Calculated properties

Within r2SCAN+rVV10 and r2SCAN, P2 S6 Te1 (space group R3) is found to have a frequency of the most intense IR-active phonon of 539 cm⁻¹, an intensity of the strongest IR band of 1882 km/mol, a summed IR intensity ΣI_IR of 6181 km/mol and a highest LO frequency of the IR-active modes of 596 cm⁻¹.
Gd3Lu13O24 (space group C2) was studied in r2SCAN and HSE06, where its frequency of the most intense IR-active phonon equals 279 cm⁻¹, its intensity of the strongest IR band equals 4268 km/mol, its summed IR intensity ΣI_IR equals 30099 km/mol and its highest LO frequency of the IR-active modes equals 621 cm⁻¹.
Mg2HgTe3 (space group Cc) was studied in r2SCAN+rVV10 and r2SCAN, where its frequency of the most intense IR-active phonon equals 247 cm⁻¹, its intensity of the strongest IR band equals 256 km/mol, its summed IR intensity ΣI_IR equals 1344 km/mol and its highest LO frequency of the IR-active modes equals 280 cm⁻¹.
Within DFT (r2SCAN), Br1 F3 Rb1 Sb1 (space group P-1) is found to have a frequency of the most intense IR-active phonon of 459 cm⁻¹, an intensity of the strongest IR band of 357 km/mol, a summed IR intensity ΣI_IR of 1367 km/mol and a highest LO frequency of the IR-active modes of 562 cm⁻¹.
Ag1 Bi5 Se8 (space group F-43m) was studied in r2SCAN+rVV10 and r2SCAN, where its frequency of the most intense IR-active phonon equals 153 cm⁻¹, its intensity of the strongest IR band equals 2243 km/mol, its summed IR intensity ΣI_IR equals 4116 km/mol and its highest LO frequency of the IR-active modes equals 183 cm⁻¹.
Within r2SCAN+U and HSE06, Ba2 Cl2 Co1 O6 Se2 (space group Pnnm) is found to have a frequency of the most intense IR-active phonon of 670 cm⁻¹, an intensity of the strongest IR band of 1353 km/mol, a summed IR intensity ΣI_IR of 5276 km/mol and a highest LO frequency of the IR-active modes of 844 cm⁻¹.
Within r2SCAN and HSE06, glaserite-type K3YbV2O8 is found to have a frequency of the most intense IR-active phonon of 757 cm⁻¹, an intensity of the strongest IR band of 6661 km/mol, a summed IR intensity ΣI_IR of 11218 km/mol and a highest LO frequency of the IR-active modes of 1013 cm⁻¹.
Ba2 Cd2 Cu2 S5 (space group C2/m) was studied in DFT (r2SCAN), where its frequency of the most intense IR-active phonon equals 188 cm⁻¹, its intensity of the strongest IR band equals 799 km/mol, its summed IR intensity ΣI_IR equals 3080 km/mol and its highest LO frequency of the IR-active modes equals 306 cm⁻¹.
Cu3TaTe4 (space group P-43m) was studied in r2SCAN+rVV10 and r2SCAN, where its frequency of the most intense IR-active phonon equals 226 cm⁻¹, its intensity of the strongest IR band equals 82.9 km/mol, its summed IR intensity ΣI_IR equals 107 km/mol and its highest LO frequency of the IR-active modes equals 228 cm⁻¹.
MnZr(BO3)2 (space group R-3) was studied in r2SCAN+U and HSE06, where its frequency of the most intense IR-active phonon equals 1211 cm⁻¹, its intensity of the strongest IR band equals 6255 km/mol, its summed IR intensity ΣI_IR equals 10782 km/mol and its highest LO frequency of the IR-active modes equals 1392 cm⁻¹.
K2CrO4 (space group Pnma) was studied in DFT (r2SCAN), where its frequency of the most intense IR-active phonon equals 921 cm⁻¹, its intensity of the strongest IR band equals 702 km/mol, its summed IR intensity ΣI_IR equals 2497 km/mol and its highest LO frequency of the IR-active modes equals 991 cm⁻¹.
As1 Dy1 Te1 (space group Pnma) was studied in DFT (r2SCAN), where its frequency of the most intense IR-active phonon equals 133 cm⁻¹, its intensity of the strongest IR band equals 154 km/mol, its summed IR intensity ΣI_IR equals 504 km/mol and its highest LO frequency of the IR-active modes equals 174 cm⁻¹.